First-principles data

We ran GGA-PBEsol on P substituting for Cu at the metastable form of the coincidence interface of Al-terminated θ-CuAl2(001) with Ta-terminated WC-type TaN(0001) (1 solute per 1.08 nm², 3:15 surface unit cell match, twist angle 15°, TaN strain 0.1% and -3.7%) (remark: not checked against measurements; an idealized interface, with no sites tried inside the TaN; the clean interface may be only metastable) and found that its minimum segregation energy over all sites, relative to a substitutional site in bulk CuAl2 (negative if bound) is -1.57 eV.
We ran RPBE on substitutional Ti on the Cu site at the coincidence-site interface of Al-terminated θ-CuAl2(001) and O-terminated α-quartz SiO2(0001) (1 solute per 1.08 nm², 3:5 surface unit cell match, twist angle 15°, SiO2 strain 3.5% and -0.4%) (remark: not checked against measurements; an idealized interface, with no sites tried inside the SiO2; the partner has distorted) and found that its minimum segregation energy over all sites, relative to a substitutional site in bulk CuAl2 (negative if bound) is -0.77 eV.
We ran r²SCAN on Ta substituting for Al at the (112)[1-10] symmetric tilt grain boundary in θ-CuAl2 (substituting for Al 1.1 Å from the boundary plane, one solute atom per 0.83 nm²) (remark: not checked against measurements) and found that its E_seg vs. substitutional solute in bulk CuAl2 (E_seg < 0: segregation favored) is -0.36 eV.